Calculated properties

Task: estimate the HISS result for Hf on Ga's site next to a vacancy of Ga in β-Ga2O3 [C2/m] (on the Ga site with 4 O neighbours at a mean 1.84 Å and the Ga site with 4 O neighbours at a mean 1.84 Å, net spin 1 μB at charge -1 and 0 μB at charge -2, in a metastable form at charge -1) (remark: it has rearranged away from the named sites; one charge is never the lowest (negative U); such values missed their lab check).
Answer: relaxation energy (charge -1, from the geometry of charge -2) 1.43 eV, Huang Rhys factor (charge -1, from the geometry of charge -2) 36, effective phonon energy (charge -1, along the -1/-2 configuration coordinate) 35 meV, relaxation energy (charge -2, from the geometry of charge -1) 1.52 eV, Huang Rhys factor (charge -2, from the geometry of charge -1) 36 and effective phonon energy (charge -2, along the -1/-2 configuration coordinate) 38 meV

Q: What does HSE06 give for Pd on Ti's site in tetragonal SrTiO3 [I4/mcm] (net spin 0 μB at charge 0 and 1 μB at charge -1) (remark: depends on the cell's size; may include a distortion of the host itself; such values missed their lab check)?
A: The relaxation energy (charge 0, from the geometry of charge -1) is 1.20 eV, the Huang Rhys factor (charge 0, from the geometry of charge -1) is 25, the effective phonon energy (charge 0, along the 0/-1 configuration coordinate) is 42 meV, the relaxation energy (charge -1, from the geometry of charge 0) is 1.24 eV, the Huang Rhys factor (charge -1, from the geometry of charge 0) is 25 and the effective phonon energy (charge -1, along the 0/-1 configuration coordinate) is 43 meV.

Task: estimate the DD-r2SCAN result for a vanadium atom occupying a B lattice site in c-boron nitride (μ_tot(q = +1) = 1 μB, μ_tot(q = 0) = 2 μB) (remark: such values missed their lab check).
Answer: relaxation energy (charge +1, from the geometry of charge 0) 0.54 eV, Huang Rhys factor (charge +1, from the geometry of charge 0) 4.6, effective phonon energy (charge +1, along the +1/0 configuration coordinate) 107 meV, relaxation energy (charge 0, from the geometry of charge +1) 0.57 eV, Huang Rhys factor (charge 0, from the geometry of charge +1) 4.7 and effective phonon energy (charge 0, along the +1/0 configuration coordinate) 111 meV

Task: estimate the HISS result for Zn on Al's site next to a vacancy of N in wurtzite AlN [P63mc] (net spin 1 μB at charge +1 and 0 μB at charge 0) (remark: such values missed their lab check).
Answer: relaxation energy (charge +1, from the geometry of charge 0) 1.16 eV, Huang Rhys factor (charge +1, from the geometry of charge 0) 35, effective phonon energy (charge +1, along the +1/0 configuration coordinate) 29 meV, relaxation energy (charge 0, from the geometry of charge +1) 1.27 eV, Huang Rhys factor (charge 0, from the geometry of charge +1) 32 and effective phonon energy (charge 0, along the +1/0 configuration coordinate) 35 meV

Task: estimate the DD-r2SCAN result for a complex of a Ti atom occupying a Si lattice site and a Mg atom occupying a Si lattice site in 4H-carborundum (hk configuration on Si sites, total magnetic moment 3 μ_B for q = +1 and 2 μ_B for q = 0) (remark: the spin is unsure; the pair isn't bound at some charges; such values missed their lab check).
Answer: relaxation energy (charge +1, from the geometry of charge 0) 0.31 eV, Huang Rhys factor (charge +1, from the geometry of charge 0) 4.9, effective phonon energy (charge +1, along the +1/0 configuration coordinate) 54 meV, relaxation energy (charge 0, from the geometry of charge +1) 0.30 eV, Huang Rhys factor (charge 0, from the geometry of charge +1) 4.4 and effective phonon energy (charge 0, along the +1/0 configuration coordinate) 57 meV

Task: estimate the HISS result for a complex of a missing O atom and a S atom occupying an O lattice site in m-hafnium(IV) oxide (3-fold Hf-coordinated O site (mean distance 2.08 Å) and 3-fold Hf-coordinated O site (mean distance 2.08 Å), total magnetic moment 0 μB for q = 0 and 1 μB for q = -1, metastable configuration for q = 0) (remark: one charge is never the lowest (negative U); such values missed their lab check).
Answer: relaxation energy (charge 0, from the geometry of charge -1) 0.95 eV, Huang Rhys factor (charge 0, from the geometry of charge -1) 30, effective phonon energy (charge 0, along the 0/-1 configuration coordinate) 25 meV, relaxation energy (charge -1, from the geometry of charge 0) 0.84 eV, Huang Rhys factor (charge -1, from the geometry of charge 0) 26 and effective phonon energy (charge -1, along the 0/-1 configuration coordinate) 25 meV

Q: What does r2SCAN give for a complex of a H interstitial and an Al atom occupying a Si lattice site in beta-trisilicon tetranitride (μ_tot(q = -1) = 1 μB, μ_tot(q = -2) = 0 μB) (remark: one charge is never the lowest (negative U); it has rearranged away from the named sites; the pair isn't bound at some charges; such values missed their lab check)?
A: The relaxation energy (charge -1, from the geometry of charge -2) is 1.89 eV and the relaxation energy (charge -2, from the geometry of charge -1) is 1.69 eV.

Q: What does HSE06 give for Ge on Ga's site next to Mn on Ga's site in wurtzite GaN [P63mc] (net spin 3 μB at charge +2 and 4 μB at charge +1) (remark: the pair isn't bound at some charges; such values missed their lab check)?
A: The relaxation energy (charge +2, from the geometry of charge +1) is 0.60 eV, the Huang Rhys factor (charge +2, from the geometry of charge +1) is 11, the effective phonon energy (charge +2, along the +2/+1 configuration coordinate) is 47 meV, the relaxation energy (charge +1, from the geometry of charge +2) is 0.72 eV, the Huang Rhys factor (charge +1, from the geometry of charge +2) is 13 and the effective phonon energy (charge +1, along the +2/+1 configuration coordinate) is 49 meV.